{"compound": "NbZrSc4Ba2O12", "space_group": "Pm", "method": "MACE-MPA-0 (machine-learned potential)", "polycrystalline shear modulus in the Voigt-Reuss-Hill approximation [GPa]": 59.03, "Hill-averaged Young's modulus [GPa]": 155.9, "Poisson's ratio from the Hill-averaged bulk and shear moduli": 0.321, "longitudinal wave velocity of the polycrystalline aggregate [km s⁻¹]": 6.486, "transverse acoustic velocity vT in polycrystalline form [km s⁻¹]": 3.333, "ΘD (elastic) [K]": 472.9}
{"compound": "Ag3IrN", "space_group": "Pm-3m", "method": "SevenNet-0 (machine-learned potential)", "polycrystalline shear modulus in the Voigt-Reuss-Hill approximation [GPa]": 23.46, "Hill-averaged Young's modulus [GPa]": 66.52, "C11 [GPa]": 194.1, "C12 [GPa]": 105.4, "C44 [GPa]": 14.87, "Poisson's ratio from the Hill-averaged bulk and shear moduli": 0.418}